Calculated properties

the (110) orthorhombic Ta₂CN surface in Cmc2₁ (slab thickness = 4.1 Å) was studied in DFT-PBEsol, where its electron work function equals 3.24 eV.

the (101̄1) hexagonal ZrO surface (slab thickness = 7.8 Å) was studied in DFT-r2SCAN, where its average nearest-neighbour interatomic distance equals 2.121 angstrom, its extent of the slab's atomic coordinates along the surface normal equals 6.977 angstrom and its minimum nearest-neighbour distance equals 2.030 angstrom.

Within DFT-r2SCAN, RbFe2Te3 in Cmcm is found to have a DOS within ~0.4 eV of E_F of 0.544 states/eV per atom and a largest single-site spin moment (m_max) of 2.859 Bohr magnetons.

tetragonal AgCuB₂S₄ in I4̄ was studied in MACE-MPA-0 (machine-learned potential), where its VRH shear modulus G equals 32.88 GPa, its VRH Young's modulus equals 88.81 GPa, its highest Γ-point phonon frequency of the simulation cell equals 570.6 cm⁻¹, its formation energy referenced to the I4̄2d phases of CuBS₂ and AgBS₂ equals 23.23 meV atom⁻¹, its Hill-averaged Poisson ratio equals 0.350 and its polycrystalline longitudinal elastic wave velocity v_l equals 5.726 km s⁻¹.

Within DFT (LDA), bismuth at the tin position (site 2 of 2) in trigonal Sn₂NbHfS₈ in P3m1 (1 of 6 replaced) (remark: doubtful: it includes the strain energy of another functional's geometry) is found to have a ΔE_sub of 1.42 eV.

monoclinic ZnCa₂NSb in P2₁/m was studied in DFT-HSE06, where its calculated energy band gap equals 0.87 eV.

monoclinic SnNi₃Sc₂Ge in Pm was studied in DFT-PBEsol, where its ΔE_f equals -0.66 eV per atom.

Arsenic at the selenium position in stannite SnCdCu₂Se₄ in I4̄2m (1 of 16 replaced) was studied in DFT-r2SCAN, where its ΔE_sub equals 1.05 eV.